DFT results

compound & symmetry & system & method & remark & result \\
\hline
MgTe₁₋ₓSeₓ (x = 0.5) & P6₃mc, hexagonal & randomly substituted solid solution & r2SCAN+rVV10 & - & average Mg–Te bond length 2.77 Å; average Mg–Se bond length 2.59 Å \\
Mg3Sb2 & P-3m1 & Fe on Mg's site, site 2d at 1/3 2/3 0.37 & r2SCAN+rVV10 with HSE06 band edges & further charges may be stable & donor level (+/0) above Ev 0.09 eV; donor level (+/0) below Ec 0.53 eV; acceptor level (0/−) above Ev 0.51 eV; acceptor level (0/−) below Ec 0.11 eV \\
WInO₄ & Cmmm, orthorhombic & (111) surface plane, top layer O, then O and InW, from the bulk band edges & HSE06 & - & VBM depth below vacuum 5.44 eV \\
Na3BeAlSi2O8 & P21212 & (011) surface, ending in 2 O over Be, from the bulk band edges & r2SCAN & - & VBM depth below vacuum 6.93 eV \\
SiC & P63mc & B migration by the vacancy mechanism, 4H, on Si's site, paired with a vacancy of Si, charge -2, unpaired electrons: 3 & HSE06 & - & migration energy in the (0 0 1) plane 3.48 eV; max. ETS over solute jumps 3.48 eV \\
Ga₄SiO₈ & C2/m, monoclinic & Mg_Ga center, Wyckoff 4i, at 0.24 0 0.64 in direct coordinates & r2SCAN with HSE06 band edges & further charges may be stable & emission FWHM at 300 K for electron capture in charge state 0 0.72 eV \\
Rb₂(C₆HO₄Cl₂)₂(C₆H₂O₄Cl₂)·6H₂O & P1̄, triclinic & V_C center, Wyckoff 2i, x = 0.48, y = 0.1, z = 0.15, at equilibrium with the decomposition phases & r2SCAN+rVV10 with HSE06 band edges & - & formation energy with the Fermi level at midgap -0.01 eV \\
hafnon (hafnium silicate) & - & Si_Hf-B_Si associate & r2SCAN & - & E(d = 4.65 Å) − E(nearest pair) for q = -1 (lowest found) 1.05 eV \\
MoₓTa₁₋ₓSe₂ (x = 0.5) & P6₃/mmc, hexagonal & randomly substituted solid solution & r2SCAN+rVV10 & - & alloy mixing energy E_mix 4.2 meV/atom; solid-solution interaction parameter W 0.051 eV per shared site; total spin moment per atom 0.00 μB per atom; ρ 7.64 g/cm³; excess volume relative to Vegard's law -0.4 % \\
SnMg₆O₈ & Fm3̄m, cubic & F_O center, Wyckoff position 24e (0.24, 0, 0), at the chemical potential limit most favorable to the defect & r2SCAN with HSE06 band edges & further charges may be stable; The perfect crystal gains by a distortion that a defect or a carrier set off in another calculation, so it is probably unstable at 0 K, and these numbers are for the undistorted form & E_form at the VBM (q = +1) -2.23 eV; E_form at the VBM (q = -1) 7.79 eV \\
trigonal potassium hexafluorogermanate & - & Geᵢ center & HSE06 & - & acceptor level (0/−) above Ev 7.39 eV; acceptor level (0/−) below Ec 1.35 eV; double acceptor level (−/2−) above Ev 7.53 eV; double acceptor level (−/2−) below Ec 1.21 eV \\
SrMg2Sb2 & P-3m1 & (10-12) surface, ending in Sb over Mg, from the bulk band edges & r2SCAN+rVV10 & - & VBM depth below vacuum 4.55 eV \\
CuMgP & Pnma, orthorhombic & V_P center, growth conditions giving the lowest defect formation energy & r2SCAN with HSE06 band edges & - & formation energy with the Fermi level at midgap 2.31 eV \\
wurtzite BeTe & P63mc & Te vacancy & DD-RSH-CAM & further charges may be stable & double donor level (2+/+) above Ev 1.33 eV; double donor level (2+/+) below Ec 1.82 eV; donor level (+/0) above Ev 1.46 eV; donor level (+/0) below Ec 1.69 eV; transition level (0/2−) above Ev 2.16 eV; transition level (0/2−) below Ec 0.99 eV \\
YPtSn & P-62m & (10-10) surface, ending in Y over Pt & r2SCAN & - & surface energy 1.36 J/m^2 \\
rock-salt BaS & Fm-3m & Ba vacancy, in the growth that favours it most & r2SCAN+rVV10 with HSE06 band edges & further charges may be stable & E_form at the VBM (q = -2) 4.91 eV \\
stannite-type SnCdCu₂Te₄ & - & V_Cu center, growth conditions giving the lowest defect formation energy & r2SCAN+rVV10 with HSE06 band edges & - & formation energy with the Fermi level at midgap 0.14 eV \\
alpha-quartz silica & P3₂21, trigonal & Hᵢ center & PBE0 & - & metastable donor level (+/0) above Ev 5.96 eV; metastable acceptor level (0/−) above Ev 5.08 eV \\
(YₓCa₁₋ₓ)₂Ru₂O₇ (x = 0.375) & Fd3̄m, cubic & randomly substituted solid solution & r2SCAN & - & atomic volume 12.0 Å³/atom \\
RuTaSb & F4̄3m, cubic & V_Ru center & r2SCAN with HSE06 band edges & - & double donor level (2+/+) above Ev 1.27 eV; double donor level (2+/+) below Ec 0.02 eV; donor level (+/0) above Ev 1.29 eV; donor level (+/0) below Ec 0.01 eV \\
InZnAsTe & R3m, rhombohedral & Mg_In center & HSE06 & - & acceptor level (0/−) above Ev 0.04 eV; acceptor level (0/−) below Ec 0.98 eV \\
Ti3NbN4 & Pm-3m & dilute Mo solute & r2SCAN & it replaces Nb & dissolution enthalpy under solute-saturated conditions 0.15 eV; relaxation volume ΔV_rel -1.4 Å³ per solute atom \\
Ag₂Mg₁₀Y & Fmmm, orthorhombic & (001) surface plane, top layer a half-occupied layer of Mg, then 2 Mg and 2 Mg & r2SCAN & - & directionally averaged tensile surface stress 0.1 N/m \\
CsUVO6 & P21/c & (100) surface, ending in Cs over O, from the bulk band edges & r2SCAN & - & VBM depth below vacuum 4.77 eV \\